ordered Mg₀.₂₅Hg₀.₇₅Se(1 0 0) [P-43m] was studied in r2SCAN+rVV10 (remark: may be polar), where its surface energy equals 1.34 J/m².